DFT results

With LDA, we obtain for Ga4TeSe3 (P3m1) a ΔE_f of -0.5 eV per atom. Calculations on AlGa3N2Sb2 (Cmm2) with MACE-MPA-0 (machine-learned potential) (remark: doubtful: it relaxed to a cell whose proportions differ from the given one's by over 8%) yield a ΔE_f of -0.1 eV per atom. With r2SCAN, we obtain for Ge3Si7 (I-4m2) a ΔE_f of 0.0 eV per atom. With PBE, we obtain for InAuO (Cmme) a ΔE_f of -0.3 eV per atom. Calculations on NiFeLa2O6 (P21/c) with PBE+U yield a ΔE_f of -2.7 eV per atom. With r2SCAN, we obtain for Sc2YN3 (P-3m1) a ΔE_f of -2.1 eV per atom. With PBE+U, we obtain for TiVNaO4 (Pnma) a ΔE_f of -2.9 eV per atom. With PBE, we obtain for Nb4MoCN4 (R3m) a ΔE_f of -0.7 eV per atom. Calculations on defect chalcopyrite cadmium indium selenide with PBE yield a ΔE_f of -0.6 eV per atom. Calculations on MnPbCl6 (Pmma) with optB88-vdW yield a ΔE_f of -1.0 eV per atom. With r2SCAN, we obtain for SnGe2O6 (C2) (P1 site ordering, fraction of unlike pairs = 33%) a ΔE_f of -1.7 eV per atom. Calculations on YSc2Al2N5 (R3m) with MACE-MPA-0+D3(BJ) (machine-learned potential) yield a ΔE_f of -1.6 eV per atom. Calculations on Sn6In2AgAu (C2) with PBE+rVV10L (remark: doubtful: it includes the strain energy of another functional's geometry) yield a ΔE_f of -0.1 eV per atom. With PBEsol, we obtain for Ni2PtCo2 (R-3m) a ΔE_f of 0.1 eV per atom. Calculations on WMo3Te8 (Pmm2) with LDA (remark: doubtful: it includes the strain energy of another functional's geometry) yield a ΔE_f of -0.2 eV per atom. Calculations on SnTiCa2O6 (P4/mmm) with PBE yield a ΔE_f of -2.6 eV per atom.